DFT results

| compound | system | method | remark | result |
|---|---|---|---|---|
| gas-phase protolysis TaH3Cp2 + PH3 → TaH2(PH2)Cp2 + H2 | - | transition-state theory with Eckart tunneling on ωB97M-V//ωB97X-D3(BJ) | this method missed its lab check on rates | log₁₀ reaction probability per collision (100 °C, high-pressure limit) -28.8; log₁₀ reaction probability per collision (200 °C, high-pressure limit) -23.5; log₁₀ reaction probability per collision (300 °C, high-pressure limit) -20.0; log₁₀ reaction probability per collision (400 °C, high-pressure limit) -17.5 |
| gas-phase oxygen transfer Ru(cymene) + N2O → RuO(cymene) + N2 | cymene: p-cymene | transition-state theory with Eckart tunneling on ωB97M-V//ωB97X-D3(BJ) (ωB97X-V for some structures) | this method missed its lab check on rates; needs a change of spin, so may be far slower; overstated, as the saddle lies below the reactants; a far lower saddle may exist | common logarithm of the high-pressure-limit reaction probability per collision at 100 °C on the triplet potential energy surface -3.3; common logarithm of the high-pressure-limit reaction probability per collision at 200 °C on the triplet potential energy surface -3.7; common logarithm of the high-pressure-limit reaction probability per collision at 300 °C on the triplet potential energy surface -4.0; common logarithm of the high-pressure-limit reaction probability per collision at 400 °C on the triplet potential energy surface -4.2 |
| the gas-phase addition RuOF4 + HI → Ru(OH)F4I | - | transition-state theory with Eckart tunneling on ωB97M-V//ωB97X-D3(BJ) | not checked against measurements; spin-contaminated; needs a change of spin, so may be far slower; may be far slower at low pressure; a path in another spin may be far faster | log10 of the per-collision reaction probability for the singlet pathway at 100 °C in the high-pressure limit -23.3; log10 of the per-collision reaction probability for the singlet pathway at 200 °C in the high-pressure limit -19.3; log10 of the per-collision reaction probability for the singlet pathway at 300 °C in the high-pressure limit -16.6; log10 of the per-collision reaction probability for the singlet pathway at 400 °C in the high-pressure limit -14.6 |
| gas-phase formation of SiHF2CH3 and CH4 from SiHF(CH3)2 and HF by protonolysis | - | transition-state theory with Eckart tunneling on ωB97M-V//ωB97X-D3(BJ) | this method missed its lab check on rates | log₁₀ reaction probability per collision (100 °C, high-pressure limit) -21.1; log₁₀ reaction probability per collision (200 °C, high-pressure limit) -17.6; log₁₀ reaction probability per collision (300 °C, high-pressure limit) -15.3; log₁₀ reaction probability per collision (400 °C, high-pressure limit) -13.7 |
| gas-phase formation of IrF4I2 and HF from IrF5I and HI by protonolysis | - | transition-state theory with Eckart tunneling on ωB97M-V//ωB97X-D3(BJ) | this method missed its lab check on rates; overstated, as the saddle lies below the reactants; another path may be far faster; strong spin-orbit coupling is left out | log₁₀ reaction probability per collision (100 °C, high-pressure limit) -2.1; log₁₀ reaction probability per collision (200 °C, high-pressure limit) -2.4; log₁₀ reaction probability per collision (300 °C, high-pressure limit) -2.5; log₁₀ reaction probability per collision (400 °C, high-pressure limit) -2.6 |
| gas-phase abstraction Rh(C2H4)2(acac) + Br → Rh(CH3C(O)CHC(CH2)O)(C2H4)2 + HBr | acac: acetylacetonate | transition-state theory with Eckart tunneling on ωB97M-V//ωB97X-D3(BJ) | not checked against measurements; the pair may be trapped as a complex | log₁₀ reaction probability per collision (100 °C, high-pressure limit) -8.2; log₁₀ reaction probability per collision (200 °C, high-pressure limit) -6.9; log₁₀ reaction probability per collision (300 °C, high-pressure limit) -6.1; log₁₀ reaction probability per collision (400 °C, high-pressure limit) -5.5 |
| gas-phase protolysis WH2Cp2 + H2O2 → WH(OOH)Cp2 + H2 | - | transition-state theory with Eckart tunneling on ωB97M-V//ωB97X-D3(BJ) | this method missed its lab check on rates | log₁₀ reaction probability per collision (100 °C, high-pressure limit) -32.7; log₁₀ reaction probability per collision (200 °C, high-pressure limit) -26.8; log₁₀ reaction probability per collision (300 °C, high-pressure limit) -22.8; log₁₀ reaction probability per collision (400 °C, high-pressure limit) -20.0 |
| the gas-phase ligand exchange ZrF4 + SiH2I2 → ZrF3I + SiH2FI | - | transition-state theory with Eckart tunneling on ωB97M-V//ωB97X-D3(BJ) | not checked against measurements | log₁₀ reaction probability per collision (100 °C, high-pressure limit) -10.2; log₁₀ reaction probability per collision (200 °C, high-pressure limit) -9.1; log₁₀ reaction probability per collision (300 °C, high-pressure limit) -8.4; log₁₀ reaction probability per collision (400 °C, high-pressure limit) -7.9 |
| gas-phase formation of SiCl(OCH3)3 and CH4 from SiCl(CH3)(OCH3)2 and CH3OH by protonolysis | - | transition-state theory with Eckart tunneling on ωB97M-V//ωB97X-D3(BJ) | this method missed its lab check on rates | log₁₀ reaction probability per collision (100 °C, high-pressure limit) -27.6; log₁₀ reaction probability per collision (200 °C, high-pressure limit) -23.2; log₁₀ reaction probability per collision (300 °C, high-pressure limit) -20.3; log₁₀ reaction probability per collision (400 °C, high-pressure limit) -18.1 |
| gas-phase reaction MoCp2 + B(OH)(OSiH3)2 → MoH(OB(OSiH3)2)Cp2 | second reactant: a molecular model of boron's hydroxyl; surface modeled: silica | transition-state theory with Eckart tunneling on ωB97M-V//ωB97X-D3(BJ) | not checked against measurements; needs a change of spin, so may be far slower; another path, which needs no crossing of spins, may set the rate | log10 of the per-collision reaction probability for the singlet pathway at 100 °C in the high-pressure limit -12.9; log10 of the per-collision reaction probability for the singlet pathway at 200 °C in the high-pressure limit -11.7; log10 of the per-collision reaction probability for the singlet pathway at 300 °C in the high-pressure limit -10.9; log10 of the per-collision reaction probability for the singlet pathway at 400 °C in the high-pressure limit -10.3 |
| gas-phase abstraction Co(Me-amd)2 + OH → Co(CH3NC(CH2)NCH3)(Me-amd) + H2O | Me-amd: N,N'-dimethylacetamidinate | transition-state theory with Eckart tunneling on ωB97M-V//ωB97X-D3(BJ) | not checked against measurements; overstated, as the saddle lies below the reactants | log₁₀ reaction probability per collision (100 °C, high-pressure limit) -0.1; log₁₀ reaction probability per collision (200 °C, high-pressure limit) -0.5; log₁₀ reaction probability per collision (300 °C, high-pressure limit) -1.0; log₁₀ reaction probability per collision (400 °C, high-pressure limit) -1.4 |
| NiCl2 + SiH2I2 → NiClI + SiH2ClI (gas-phase ligand exchange) | - | transition-state theory with Eckart tunneling on ωB97M-V//ωB97X-D3(BJ) | not checked against measurements | log₁₀ reaction probability per collision (100 °C, high-pressure limit) -6.0; log₁₀ reaction probability per collision (200 °C, high-pressure limit) -5.7; log₁₀ reaction probability per collision (300 °C, high-pressure limit) -5.5; log₁₀ reaction probability per collision (400 °C, high-pressure limit) -5.4 |
| the gas-phase ligand exchange TaH3Cp2 + SiH2Cl2 → TaH2Cp2Cl + SiH3Cl | - | transition-state theory with Eckart tunneling on ωB97M-V//ωB97X-D3(BJ) | not checked against measurements; part of the path wasn't followed, so the barrier may be higher | log₁₀ reaction probability per collision (100 °C, high-pressure limit) -16.6; log₁₀ reaction probability per collision (200 °C, high-pressure limit) -14.3; log₁₀ reaction probability per collision (300 °C, high-pressure limit) -12.7; log₁₀ reaction probability per collision (400 °C, high-pressure limit) -11.6 |
| the gas-phase oxidative addition MoCl4 + H2S → MoH(SH)Cl4 | - | transition-state theory with Eckart tunneling on ωB97M-V//ωB97X-D3(BJ) | this method missed its lab check on rates; needs a change of spin, so may be far slower; another path, which needs no crossing of spins, may set the rate; may be far slower at low pressure | log10 of the per-collision reaction probability for the singlet pathway at 100 °C in the high-pressure limit -24.1; log10 of the per-collision reaction probability for the singlet pathway at 200 °C in the high-pressure limit -20.0; log10 of the per-collision reaction probability for the singlet pathway at 300 °C in the high-pressure limit -17.3; log10 of the per-collision reaction probability for the singlet pathway at 400 °C in the high-pressure limit -15.3 |
| gas-phase ligand exchange NiCp(NO) + AlCl3 → NiCl(NO) + AlCpCl2 | - | transition-state theory with Eckart tunneling on ωB97M-V//ωB97X-D3(BJ) | not checked against measurements; in ωB97M-V at 300 °C it's limited by the products' separation, so only an upper bound; spin-contaminated; one step's saddle wasn't found in DFT; overstated, as the saddle lies below the reactants | log₁₀ reaction probability per collision (100 °C, high-pressure limit) -10.8; log₁₀ reaction probability per collision (200 °C, high-pressure limit) -8.3; log₁₀ reaction probability per collision (300 °C, high-pressure limit) -6.6; log₁₀ reaction probability per collision (400 °C, high-pressure limit) -5.5 |
| gas-phase reaction Ru(C2H5)Cp(CO)2 + Si(OH)(OSiH3)3 → Ru(OSi(OSiH3)3)Cp(CO)2 + C2H6 | second reactant: a molecular model of a lone silanol; surface modeled: silica | transition-state theory with Eckart tunneling on ωB97M-V//ωB97X-D3(BJ) | not checked against measurements; a lower saddle may exist | log₁₀ reaction probability per collision (100 °C, high-pressure limit) -23.8; log₁₀ reaction probability per collision (200 °C, high-pressure limit) -20.5; log₁₀ reaction probability per collision (300 °C, high-pressure limit) -18.3; log₁₀ reaction probability per collision (400 °C, high-pressure limit) -16.8 |